Simulation summary

We ran r²SCAN+rVV10 on LaBiSb2O8 (space group No. 5) and found that its magnetic moment per atom is 0.00 μB per atom.

When SrGaAsO (space group R3m) is calculated with r2SCAN, the volume per atom is 21.0 Å³ per atom.